orthorhombic In₂BAs₃(100) slab (space group Imm2), 3.9 Å thick film by DFT-r2SCAN → electron affinity 3.72 eV
Nb2O5 (space group Pmmn), (010) surface, 19.3 Å film by DFT-PBEsol → electron affinity 4.72 eV; vs measured: Nb2O5 (phase not stated): electron affinity = 4.33 eV
zinc-blende boron phosphide(110) slab (space group F4̄3m), 11.2 Å thick film by AM05 → electron affinity 5.28 eV
monoclinic AlGaLi₂O₄(010) slab (space group C2/m), 4.3 Å thick film by HSE06@PBE → electron affinity 2.94 eV
TiNbO4 (space group P-421m), (100) surface, 9.5 Å film by DFT-r2SCAN → electron affinity 4.61 eV
In2GaN3 (space group P3m1), (11-20) surface, 3.4 Å film by DFT-PBE → electron affinity 4.12 eV
trigonal Cd₂MgSeTe₂(112̄0) slab (space group P3m1), 9.1 Å thick film by DFT-PBE → electron affinity 3.85 eV
tetragonal BaO2 (space group I4/mmm), (001) surface, 16.9 Å film by LAK → electron affinity 1.80 eV
beta-cuprous mercuric iodide(101) slab (space group I4̄2m), 16.7 Å thick film by DFT (LDA) → electron affinity 4.81 eV
wurtzite indium(III) arsenide(101̄0) slab, 11.2 Å thick film by DFT-PBEsol → electron affinity 4.29 eV; vs measured: InAs (zincblende, F-43m): electron affinity = 4.9 eV (298 K)
Ga2SeS (space group Cm), sheet, 2 layers by r2SCAN+D3(BJ) (remark: doubtful) → electron affinity 3.58 eV
rhombohedral PbMgSSe(112̄0) slab (space group R3m), 4.0 Å thick film by DFT-PBE → electron affinity 2.84 eV
trigonal AlGa₂P₃(112̄0) slab (space group P3m1), 5.7 Å thick film by PW91 → electron affinity 5.12 eV
fluorite-type SrCl2 (space group Fm-3m), (111) surface, 12.0 Å film by HSE06@PBE → electron affinity 1.63 eV
trigonal AlGaAs₂(112̄0) slab (space group P3m1), 10.0 Å thick film by WC → electron affinity 3.88 eV
hexagonal VGaC₂(112̄0) slab (space group P6₃mc), 8.3 Å thick film by DFT-PBEsol → electron affinity 4.14 eV